Relaxed structures from a DFT study of the reaction CH2C(C)CH* → CH2CC* + CH* on Al-terminated RuAl(100) precovered with 1.9 tmm per nm²

They can include metastable forms and reference structures, such as a clean host or a free molecule. Learned potentials proposed many of the starting structures, and made any amorphous part.

A slab (Al48C8H12Ru36), relaxed in rev-vdW-DF2 with the first 48 atoms held:
104
Lattice="10.7907 0 0 -4.1503 9.9606 0 0 0 25" pbc="T T F"
Al 0 0 6
Al 4.15 0.83 6
Al 8.3 1.66 6
Al 1.66 2.49 6
Al 5.81 3.32 6
Al -0.83 4.15 6
Al 3.32 4.98 6
Al 7.471 5.81 6
Al 0.83 6.64 6
Al 4.98 7.471 6
Al -1.66 8.3 6
Al 2.49 9.131 6
Ru 2.075 0.415 7.496
Ru 6.225 1.245 7.496
Ru -0.415 2.075 7.496
Ru 3.735 2.905 7.496
Ru 7.886 3.735 7.496
Ru 1.245 4.565 7.496
Ru 5.395 5.395 7.496
Ru -1.245 6.225 7.496
Ru 2.905 7.056 7.496
Ru 7.055 7.886 7.496
Ru 0.415 8.716 7.496
Ru 4.565 9.546 7.496
Al 0 0 8.993
Al 4.15 0.83 8.993
Al 8.3 1.66 8.993
Al 1.66 2.49 8.993
Al 5.81 3.32 8.993
Al -0.83 4.15 8.993
Al 3.32 4.98 8.993
Al 7.471 5.81 8.993
Al 0.83 6.64 8.993
Al 4.98 7.471 8.993
Al -1.66 8.3 8.993
Al 2.49 9.131 8.993
Ru 2.075 0.415 10.489
Ru 6.225 1.245 10.489
Ru -0.415 2.075 10.489
Ru 3.735 2.905 10.489
Ru 7.886 3.735 10.489
Ru 1.245 4.565 10.489
Ru 5.395 5.395 10.489
Ru -1.245 6.225 10.489
Ru 2.905 7.056 10.489
Ru 7.055 7.886 10.489
Ru 0.415 8.716 10.489
Ru 4.565 9.546 10.489
Al 4.153 0.819 11.951
Al 8.322 1.667 11.964
Al 1.652 2.515 11.989
Al 5.808 3.343 11.964
Al -0.817 4.181 12.005
Al 3.317 4.957 11.985
Al 7.493 5.834 12.005
Al 0.806 6.607 12.002
Al 5.006 7.472 11.988
Al -1.681 8.266 12.002
Al 2.478 9.129 11.951
Al 6.62 9.949 11.984
Ru 2.044 0.403 13.441
Ru 2.906 7.022 13.441
Ru 6.237 1.262 13.469
Ru -0.378 2.072 13.541
Ru 3.719 2.894 13.502
Ru 7.896 3.751 13.519
Ru 5.378 5.428 13.541
Ru 0.389 8.676 13.519
Ru 4.56 9.526 13.5
Ru 1.275 4.556 13.602
Ru 7.035 7.91 13.602
Ru -1.202 6.291 13.667
Al 4.149 0.813 14.692
Al 2.476 9.123 14.692
Al 8.313 1.646 14.751
Al 5.793 3.327 14.752
Al -0.805 4.151 14.809
Al 7.462 5.834 14.809
Al 1.708 2.385 15.004
Al 3.344 4.918 14.952
Al 0.961 6.669 15.047
Al 4.864 7.475 15.003
Al -1.685 8.432 15.047
Al 6.572 9.959 14.952
C 1.882 1.715 17.05
C 4.174 7.382 17.048
C 0.06 0.049 17.081
C 3.343 5.058 17.082
C 1.674 6.878 17.073
C -1.765 9.176 17.071
C 1.456 0.33 17.157
C 3.062 6.453 17.157
H 2.925 1.892 17.347
H 3.934 8.413 17.343
H 10.173 0.851 17.397
H 2.549 4.383 17.417
H 4.345 4.743 17.394
H 1.503 7.925 17.36
H 6.385 9.016 17.416
H -0.733 9.425 17.357
H 1.205 2.4 17.582
H 0.993 6.212 17.625
H 5.068 7.025 17.581
H -2.116 8.292 17.625
